Computed values

| compound | symmetry | system | functional | remark | lowest zone-centre optic mode frequency (negative when imaginary) [1/cm] |
|---|---|---|---|---|---|
| TiNiSi2 | Pmmm | on the lattice of TiPtSi2 | PET-OMat-S (machine-learned potential) | doubtful: it relaxed to a cell whose proportions differ from the given one's by over 8% | -83.33 |
| Mg2Y3Tl | P-3m1 | - | WC | - | 58.38 |
| FeCo₄Al₅ | P4/mmm | - | PET-OMat-S (machine-learned potential) | - | 108.1 |
| Y₂RuPt₃Si₄ | P-4m2 | - | SevenNet-l3i5 (machine-learned potential) | - | 58.83 |
| Ga₂Al₄P₅As | P3m1 | - | GFN1-xTB (tight binding) | - | 44.19 |
| Ni₄AgSn | C2/m | - | SevenNet-0 (machine-learned potential) | - | 70.60 |
| CH₈N₄O₄Se | P-1 | - | MACE-MPA-0+D3(BJ) (machine-learned potential) | - | 46.39 |
| LaHgSbS | R-3m | - | MACE-MPA-0 (machine-learned potential) | - | 23.41 |